initially bare Cu2O(111), after replacing 2.4 O per nm² by 2 Cl each, removal of one surface atom as CuCl(g), 1.24 nm² cell by HSE06//r2SCAN+rVV10 (remark: not checked against measurements; a rebuilt layer, which a real surface needn't reach; an upper bound; its electronic state is in doubt) → minimum removal energy over the sites sampled, any ligands coming from the surface 2.16 eV